Computed values

[r²SCAN+rVV10] Co2 Se5 Y2 (#12): net spin moment = 0.00 μ_B/atom
[r²SCAN+U] Co1 O6 Pd2 Zr1 (#74): net spin moment = 0.00 μ_B/atom
[r2SCAN meta-GGA] AlPO4 (Cmcm): net spin moment = 0.00 μ_B/atom
[r2SCAN meta-GGA] rock-salt TiN (#225): net spin moment = 0.00 μ_B/atom
[r2SCAN meta-GGA] Ga2 N3 Si1 (#164): net spin moment = 0.00 μ_B/atom
[r2SCAN meta-GGA] Ho1 Mn2 Si2 (#139) (remark: 4f moments left out): net spin moment = 0.00 μ_B/atom [experimental value: saturation moment per atom = 1.33 μB (ThCr2Si2 type, powder, 4.2 K, at 20 kOe, Faraday method)]
[r2SCAN meta-GGA] Ba2SrFeN3 (P-1): net spin moment = 0.00 μ_B/atom
[r2SCAN meta-GGA] RhSbS3 (Pnma): net spin moment = 0.00 μ_B/atom
[r2SCAN meta-GGA] Ba1 C1 Ni1 (#139): net spin moment = 0.00 μ_B/atom
[rev-vdW-DF2] Ga2 Ni1 S5 Sc1 (#156): net spin moment = 0.00 μ_B/atom
[r²SCAN+rVV10] As2 Ca1 In2 (#166): net spin moment = 0.00 μ_B/atom
[r2SCAN meta-GGA] Ge3 Ru16 Sb4 Sc2 V6 Zn1 (#166): net spin moment = 0.00 μ_B/atom